## monoclinic InGaB$_6$N$_4$P$_4$ [#8]
DFT (PBE) results
remark: doubtful: it includes the strain energy of another functional's geometry
enthalpy of formation: -0.15 eV atom⁻¹

## monoclinic CuMgS$_2$ [#12], (100) face, 13.3-Å-thick slab
DFT (PBEsol) results
surface energy σ: 0.49 J/m^2

## cubic Cd$_2$AuAg [#225]
r2SCAN meta-GGA results
density of electronic states g(E) within roughly 0.4 eV on either side of the Fermi level: 0.240 states/eV per atom

## tetragonal MgZnO$_2$ [#123], (110) face, 10.6-Å-thick slab
PBE+D3 results
electron affinity: 3.31 eV

## monoclinic Ge$_9$Sn$_2$Si [#8]
GFN1-xTB (tight binding) results
speed of sound (longitudinal, polycrystalline): 4.659 km s⁻¹
polycrystalline shear wave velocity: 2.458 km s⁻¹
Debye temperature (elastic): 278.9 K

## monoclinic GaAlO3 [C2/m], (100) surface, 11.8 Å film
WC results
remark: doubtful: it includes the strain energy of another functional's geometry
surface energy σ: 0.54 J/m^2

## chalcopyrite MgSiN$_2$ [#122], (110) face, 8.2-Å-thick slab
PW91 results
electron affinity: 2.84 eV

## monoclinic RuNiGe$_2$ [#4], (001) face, 9.5-Å-thick slab
DFT (PBEsol) results
work function Φ: 4.57 eV